Compound  Symmetry  System  lab value  Theory  Remark  Result
Mg$_2$GeSiO$_6$  R3, rhombohedral  -  -  r²SCAN  -  calculated largest gap near E$_F$ 5.152 eV; calculated HOMO-LUMO energy gap ΔE$_{HL}$ 5.152 eV
TaNbN$_2$(100) surface  Imm2, orthorhombic  8.7 Å slab  -  DFT-LDA  -  avg. NN distance r$_{NN}$ 2.126 Å; z$_{max}$ − z$_{min}$ of the slab's atomic positions 7.143 Å; shortest interatomic contact 2.023 Å
PbGeS$_3$  P2$_1$/c, monoclinic  -  band gap = 2.4 eV (monoclinic)  HSE06@PBE  -  calculated band-gap energy 2.50 eV
GeSi$_4$C  P3m1, trigonal  neutral carbon self-interstitial ($\mathrm{C_{i}}$), pure-element reservoirs, 24-atom supercell  -  GGA-PBEsol  -  formation enthalpy 2.48 eV
Mo$_4$Ag(010) surface  Fmmm, orthorhombic  8.8 Å slab  -  GGA-PBE  -  work function φ 4.45 eV
galena (PbS)  -  (110) face, 8.3 Å slab  bulk PbS (rocksalt, Fm-3m): smallest direct gap = 0.41 eV (300 K, direct)  GGA-PBEsol  -  calculated minimum direct band gap 1.313 eV
zinc-blende InP  -  silicon substitutional on indium (SiIn), substitution level 1/16  -  DFT-LDA  -  cell length a 5.808 Å; average of the 4 shortest interatomic distances from the doping site 2.295 Å; relative change in volume per atom -1.323 %
Pb$_2$SSe(100) surface  P4/nmm, tetragonal  6.4 Å slab  -  WC  -  VBM depth below vacuum 4.50 eV
zinc-blende SiGe(110) surface  -  hydrogen-terminated film, 6.0 Å thick  -  GGA-PBEsol  -  VBM depth below vacuum 4.71 eV
CoRu  P4/mmm, tetragonal  copper substitutional on ruthenium (CuRu), substitution level 1/16  -  MACE-MPA-0 (machine-learned potential)  -  substitutional energy 0.06 eV
In2TeSe  R3m  -  -  PET-OMAD-S+D3(BJ) (machine-learned potential)  -  Hill-averaged shear modulus G$_H$ 15.60 GPa; E$_{VRH}$ 40.47 GPa; elastic tensor component C$_{11}$ 60.96 GPa; elastic tensor component C$_{12}$ 22.48 GPa; elastic tensor component C$_{13}$ 18.14 GPa; elastic tensor component C$_{33}$ 59.44 GPa
BiGeSbTe4  No. 160  ultrathin sheet, layer number N = 1  -  HSE  doubtful  VBM depth below vacuum 4.82 eV
In$_2$AlPSb$_2$(11-20) surface  P3m1, trigonal  8.7 Å slab  -  GGA-PBEsol  -  calculated minimum direct band gap 1.110 eV
alpha-LiSiNO(100) surface  -  5.2 Å slab  -  r²SCAN  -  VBM depth below vacuum 6.05 eV
Na$_6$CdBr$_8$  Fm-3m, cubic  -  -  GGA-PBEsol  -  calculated band-gap energy 3.34 eV
SnSSe  Cm, monoclinic  bromine substitutional on selenium (BrSe) (site 4 of 4), substitution level 1/8  -  PET-OMat-S (machine-learned potential)  doubtful: it includes the strain energy of another functional's geometry  substitutional energy -0.41 eV